{"compound": "ordered Si₀.₅Sn₀.₅", "space_group": "Cm, monoclinic", "system": "under biaxial strain of -1.5% in the (001) plane", "method": "r2SCAN", "V/N [Å³/atom]": 26}